Simulation summary

compound & case & functional & remark & Hf 4f7/2 binding energy (referenced to the vacuum level of the adsorbate-free surface, calibrated to one measured line) [eV] \\
\hline
(-111)-oriented monoclinic HfO2 after surface hydroxylation (2.3 × 10¹⁴ terminal and 2.3 × 10¹⁴ bridging OH groups/cm²) & surface Hf atom (bonded to 6 O, and to F of the adsorbate; 1.8 Å below the adsorbate-free surface's top heavy atom) beside intact adsorbed SF4, areal coverage of 0.76 per square nanometer & HSE06 ΔSCF on r²SCAN+rVV10 geometries & its lab check passed, but had no case like this; partly dissociated, with a bond stretched by over 18%; its calibration, in a metal, may not carry over; at best metastable, as a reacted form is lower; less sure for a transition metal in a compound & 21.50 \\